A V_Ge× center (site 6 of 7) in Ge13C (I-4m2, No. 119) (supercell of 28 atoms) was studied in r2SCAN, where its avg. 1NN radial relaxation around the defect (+ outward, − inward) equals -0.170 Å and its displacement d_max of the most displaced host atom equals 0.243 Å.
Within r2SCAN+D3(BJ), a V_Se× center (site 2 of 4) in TaPt3Se8 (P-3m1, No. 164) (supercell of 36 atoms) is found to have an avg. 1NN radial relaxation around the defect (+ outward, − inward) of -0.011 Å and a displacement d_max of the most displaced host atom of 0.127 Å.
A Zr_Hf× center (site 1 of 2) in Hf2Zr2TiSe10 (P3m1, No. 156) (supercell of 45 atoms) was studied in r2SCAN+D3(BJ), where its avg. 1NN radial relaxation around the defect (+ outward, − inward) equals 0.019 Å and its displacement d_max of the most displaced host atom equals 0.020 Å.
A V_Ba× center in BaTi5O11 (P2_1/c, No. 14) (supercell of 68 atoms) was studied in r2SCAN, where its avg. 1NN radial relaxation around the defect (+ outward, − inward) equals 0.048 Å and its displacement d_max of the most displaced host atom equals 0.246 Å.
A V_Zn× center in ordered Cd0.2Zn0.8Te (I-4, No. 82) (supercell of 30 atoms) was studied in r2SCAN, where its avg. 1NN radial relaxation around the defect (+ outward, − inward) equals -0.131 Å and its displacement d_max of the most displaced host atom equals 0.156 Å.
A S_Se× center (site 3 of 3) in HgZn5S3Se3 (Pm, No. 6) (supercell of 24 atoms) was studied in r2SCAN, where its avg. 1NN radial relaxation around the defect (+ outward, − inward) equals -0.078 Å and its displacement d_max of the most displaced host atom equals 0.087 Å.
A V_Si× center in SrPd4Si (Pmma, No. 51) (supercell of 24 atoms) was studied in r2SCAN, where its avg. 1NN radial relaxation around the defect (+ outward, − inward) equals 0.042 Å and its displacement d_max of the most displaced host atom equals 0.308 Å.
Within r2SCAN, a Cr_Ga× center in CrRh6Ga (P4/mmm, No. 123) (supercell of 32 atoms) is found to have an avg. 1NN radial relaxation around the defect (+ outward, − inward) of -0.019 Å and a displacement d_max of the most displaced host atom of 0.024 Å.
Within r2SCAN, a Ge_Pd× center (site 1 of 3) in Ca2ScPd4Ge3 (P-4m2, No. 115) (supercell of 30 atoms) is found to have an avg. 1NN radial relaxation around the defect (+ outward, − inward) of 0.059 Å and a displacement d_max of the most displaced host atom of 0.063 Å.
Within r2SCAN, a neutral Ir-on-Sn antisite in Sr5IrSnN2 (P4/mmm) (36-atom cell) (remark: not the ground state) is found to have an avg. 1NN radial relaxation around the defect (+ outward, − inward) of -0.071 Å and a displacement d_max of the most displaced host atom of 0.288 Å.
Within r2SCAN, a V_Ag× center (next to 7 Ag, 2 Au and 2 Sn) in Au3Ag7Sn (P3m1, No. 156) (supercell of 33 atoms) is found to have an avg. 1NN radial relaxation around the defect (+ outward, − inward) of -0.038 Å and a displacement d_max of the most displaced host atom of 0.110 Å.
Within r2SCAN, a neutral Ni-on-Ce antisite in CeNiZn (P-62m) (27-atom cell) is found to have an avg. 1NN radial relaxation around the defect (+ outward, − inward) of -0.195 Å and a displacement d_max of the most displaced host atom of 0.784 Å.
Within r2SCAN, a V_Ir× center (8-fold site) in RuIr2NiAl4 (P4mm, No. 99) (supercell of 32 atoms) is found to have an avg. 1NN radial relaxation around the defect (+ outward, − inward) of -0.034 Å and a displacement d_max of the most displaced host atom of 0.051 Å.
A Se_Ag× center (site 3 of 3) in Ag5SnSe6 (C2/m, No. 12) (supercell of 36 atoms) was studied in r2SCAN, where its avg. 1NN radial relaxation around the defect (+ outward, − inward) equals 0.058 Å and its displacement d_max of the most displaced host atom equals 0.142 Å.
A neutral C vacancy in Sc4CSe3 (Cmmm) (32-atom cell) was studied in r2SCAN, where its avg. 1NN radial relaxation around the defect (+ outward, − inward) equals 0.301 Å and its displacement d_max of the most displaced host atom equals 0.402 Å.
A neutral Cd vacancy (next to 1 S and 3 Se) in Cd3ZnSSe3 (Amm2) (32-atom cell) was studied in r2SCAN, where its avg. 1NN radial relaxation around the defect (+ outward, − inward) equals -0.146 Å and its displacement d_max of the most displaced host atom equals 0.208 Å.
A neutral Ru vacancy in TbRuGa3 (Pm-3m) (30-atom cell) was studied in PBEsol, where its avg. 1NN radial relaxation around the defect (+ outward, − inward) equals -0.015 Å and its displacement d_max of the most displaced host atom equals 0.042 Å.
Within r2SCAN, a V_Te× center (site 1 of 4) in Pb4SnSeTe4 (I4mm, No. 107) (supercell of 30 atoms) is found to have an avg. 1NN radial relaxation around the defect (+ outward, − inward) of -0.082 Å and a displacement d_max of the most displaced host atom of 0.159 Å.
A V_Ni× center in Ru2NiCuAl2 (P4mm, No. 99) (supercell of 24 atoms) was studied in r2SCAN, where its avg. 1NN radial relaxation around the defect (+ outward, − inward) equals -0.033 Å and its displacement d_max of the most displaced host atom equals 0.135 Å.
A V_Fe× center in FeBiO4 (Cmmm, No. 65) (supercell of 24 atoms) was studied in r2SCAN, where its avg. 1NN radial relaxation around the defect (+ outward, − inward) equals 0.171 Å and its displacement d_max of the most displaced host atom equals 0.326 Å.
A V_Cr× center in K2SrCr2O8 (R-3m, No. 166) (supercell of 26 atoms) was studied in r2SCAN (remark: doubtful: the cell's symmetry or starting geometry may have kept it from a lower structure), where its avg. 1NN radial relaxation around the defect (+ outward, − inward) equals -0.352 Å and its displacement d_max of the most displaced host atom equals 0.366 Å.
Within PBEsol, a neutral Hg vacancy (site 1 of 3) in CdHg3Zn2S6 (Cm) (36-atom cell) is found to have an avg. 1NN radial relaxation around the defect (+ outward, − inward) of -0.222 Å and a displacement d_max of the most displaced host atom of 0.276 Å.
A V_C× center (next to 4 Nb and 2 Ta) in ordered Ta0.5Nb1.5C (Pmn2_1, No. 31) (supercell of 24 atoms) was studied in r2SCAN, where its avg. 1NN radial relaxation around the defect (+ outward, − inward) equals 0.036 Å and its displacement d_max of the most displaced host atom equals 0.069 Å.
Within r2SCAN, a W_Si× center (site 4 of 5) in W4MoGe5Si5 (Cm, No. 8) (supercell of 30 atoms) is found to have an avg. 1NN radial relaxation around the defect (+ outward, − inward) of 0.018 Å and a displacement d_max of the most displaced host atom of 0.059 Å.
A V_O× center (4-fold site) in Sc6BiO12 (R-3, No. 148) (supercell of 38 atoms) was studied in PBEsol, where its avg. 1NN radial relaxation around the defect (+ outward, − inward) equals 0.259 Å and its displacement d_max of the most displaced host atom equals 0.391 Å.
A V_Cm× center in CmPd3 (Pm-3m, No. 221) (supercell of 32 atoms) was studied in PBEsol, where its avg. 1NN radial relaxation around the defect (+ outward, − inward) equals -0.069 Å and its displacement d_max of the most displaced host atom equals 0.069 Å.
A V_As× center (next to 4 Nb and 2 Ta) in TaNb7As3P5 (C2, No. 5) (supercell of 32 atoms) was studied in r2SCAN, where its avg. 1NN radial relaxation around the defect (+ outward, − inward) equals -0.015 Å and its displacement d_max of the most displaced host atom equals 0.053 Å.
A neutral Hf vacancy (3-fold site) in Cr2Hf2C3 (R3m) (28-atom cell) was studied in PBEsol (remark: doubtful), where its avg. 1NN radial relaxation around the defect (+ outward, − inward) equals 0.014 Å and its displacement d_max of the most displaced host atom equals 0.064 Å.
Within r2SCAN, a V_Ni× center in Pt2Ni2Cu2Al9 (P-3m1, No. 164) (supercell of 45 atoms) is found to have an avg. 1NN radial relaxation around the defect (+ outward, − inward) of 0.002 Å and a displacement d_max of the most displaced host atom of 0.144 Å.
A neutral Ta vacancy (13-fold site) in Ta3Ni2 (I4/mmm) (25-atom cell) was studied in r2SCAN, where its avg. 1NN radial relaxation around the defect (+ outward, − inward) equals -0.086 Å and its displacement d_max of the most displaced host atom equals 0.246 Å.
Within r2SCAN, a V_Ba× center in BaSnF6 (Fm-3m, No. 225) (supercell of 32 atoms) is found to have an avg. 1NN radial relaxation around the defect (+ outward, − inward) of 0.007 Å and a displacement d_max of the most displaced host atom of 0.007 Å.
Within r2SCAN+D3(BJ), a S_In× center (site 8 of 8) in In8Te3Se3S2 (Pm, No. 6) (supercell of 32 atoms) is found to have an avg. 1NN radial relaxation around the defect (+ outward, − inward) of -0.030 Å and a displacement d_max of the most displaced host atom of 0.669 Å.